Crystal, Space group, System, Functional, Remark, Result
Ge2TeSe, R3m, "(0001) biaxial strain, ε = -2%", CHGNet 0.3.0 (machine-learned potential), -, V/N 25.3 Å^3/atom
SnGeS4, P-3m1, +2.25% shear strain between [11-20] and [0001], vdW-DF-cx, -, computed bandgap energy 0.35 eV
InGa2ScN4, P3m1, -, HSEsol, -, computed bandgap energy 2.21 eV
MnFe2Co2, Imm2, -1% [100] uniaxial strain, GGA-PBEsol, doubtful, V/N 10.1 Å^3/atom
SnSi3C4, Amm2, -1.6% [100] uniaxial strain, GGA-PBEsol, without LO-TO splitting, highest-frequency Γ mode without LO–TO splitting 837 1/cm
YTiCoNi, Pmc21, -, SevenNet-0 (machine-learned potential), -, Hill-averaged shear modulus G_H 20.12 GPa; Hill Young's modulus E_H 56.88 GPa
Sn4S5Se3, Cm, Cm order with 54% unlike pairs, DFT-LDA, -, V/N 23.2 Å^3/atom
Rh2O3, R-3c, -, GGA-PBE, -, softest optical mode frequency at q = 0 (negative if unstable) 187.2 1/cm
AsI3, -, "two-dimensional structure, biaxial strain ε_∥ = +0.5%", HSE06@PBE, -, computed bandgap energy 2.92 eV
Ga2AsSb, Pmm2, -1% biaxial strain in the (001) plane, GGA-PBE, -, V/N 26.6 Å^3/atom
Pt4SeS7, -, "two-dimensional structure, biaxial strain ε_∥ = +2%", r²SCAN, doubtful, IP 6.58 eV
GeSe, -, "two-dimensional structure, biaxial strain ε_∥ = +3%", PET-OMAD-S (machine-learned potential), -, strain energy 12.91 meV/atom; average in-plane stress (tensile positive) 1.558 N/m